r2SCAN gives a neutral Fe vacancy defect in iron ditelluride [Pa-3, #205] (Fe-rich) a ΔEf of 0.21 eV.

r2SCAN predicts that a neutral Ni vacancy defect in nickel digermanide [Cmce, #64] (Ni-rich) has an unrelaxed defect formation energy of 1.40 eV and a change in net magnetic moment of 0.0 μB.

r²SCAN with HSE06 band edges predicts that Hf on Na's site in Na2HfSi2O7 [P-1] (site 2i at 0.26 0.15 0.51) (remark: further charges may be stable) has a number of unpaired electrons (q = +3) of 0.00, a number of unpaired electrons (q = +2) of 1, a number of unpaired electrons (q = +1) of 0.00, a number of unpaired electrons (q = 0) of 1 and a number of unpaired electrons (q = -2) of 1.

HSE06 gives a pair made of Al on the Si site and a Si vacancy defect in beta-silicon carbide (remark: Al_Si–v_Si(0) can rearrange into a lower defect; Al_Si–v_Si can rearrange into a lower defect; Al_Si(0) may not be converged; v_Si can rearrange into a lower defect) an association energy (positive = bound) for Al_Si⁰ + Vac_Si⁰ -> (Al_Si–Vac_Si)⁰ of 0.34 eV.

r²SCAN with HSE06 band edges predicts that Mo on V's site in CuMgVO4 [Cmcm] (remark: further charges may be stable) has a number of unpaired electrons (q = +1) of 0.00 and a number of unpaired electrons (q = 0) of 1.

r2SCAN gives a random mixed crystal of Pt₀.₇₅Ni₀.₂₅Ge [Pnma, #62] a formation energy of -0.41 eV atom⁻¹.

r²SCAN with HSE06 band edges gives a Sr vacancy defect in Sr₂PO₃N [Pnma, #62] (Wyckoff position 4c at (0.16, 0.25, 0.58), growth conditions giving the defect its lowest formation energy) a defect formation enthalpy with the Fermi energy at midgap of 1.71 eV.

r2SCAN gives the (11-21) surface plane of SnCuEr [P6₃/mmc, #194] (top layer a half-occupied layer of Er, then CuSn) a work function of 3.84 eV.

HSE06 predicts that a pair made of a Ga vacancy defect and a H interstitial in β-gallium oxide (remark: v_Ga–H_i can rearrange into a lower defect; the host may rearrange around v_Ga(-2); v_Ga can rearrange into a lower defect) has an association energy (positive = bound) for Vac_Ga⁻² + Hᵢ⁺¹ -> (Vac_Ga–Hᵢ)⁻¹ of 2.30 eV.

HSE06 gives the (10-110) surface plane of SnBi₂Te₄ [R-3m, #166] (top layer Te, then Bi, from the bulk band edges) an electron affinity of 4.00 eV.

r2SCAN predicts that the (11-21) surface plane of Rh₃GdB₂ [P6/mmm, #191] (top layer a half-occupied layer of Rh, then GdRh₂B₂) has a direction-averaged surface stress (tensile positive) of 2.3 N/m.

r²SCAN+rVV10 predicts that a neutral In vacancy defect in Sn₂InBr₅ [I4/mcm, #140] (In-rich) has an unrelaxed defect formation energy of 2.07 eV.

r²SCAN+rVV10 predicts that the (112) surface of stannite Cu2HgGeTe4 [I-42m] (ending in Cu2HgGe over Te and, on the other side, ending in 2 Te over Te) has an average surface energy of 0.48 J m⁻² and a tensile surface stress averaged over both faces and all in-plane directions of 0.5 N/m.

r²SCAN+rVV10 with HSE06 band edges predicts that a S vacancy defect in Cu₂Ba₃Cs₂Sb₂S₁₀ [C2/m, #12] (8j site at (0.06, 0.14, 0.74), most favorable growth conditions for the defect) (remark: further charges may be stable; From another starting structure this defect rearranged the whole cell, so a lower form exists, its energies are upper limits, and its levels may be wrong) has a defect formation energy ΔHD,q (q = +1, EF = EV) of 0.32 eV and a defect formation energy ΔHD,q (q = 0, EF = EV) of 0.22 eV.

r²SCAN with HSE06 band edges predicts that Cl on the Se site in SnPtSe [Pca2₁, #29] (in the growth limit that most favours this defect) (remark: further charges may be stable) has a defect formation enthalpy with the Fermi energy at midgap of 0.48 eV.

r2SCAN gives the (0001) surface plane of vanadium digermanide [P6₂22, #180] (top layer VGe₂, then VGe₂) an outward relaxation of surface V atoms relative to the slab center of -0.11 angstrom and an outward relaxation of surface Ge atoms relative to the slab center of 0.14 angstrom.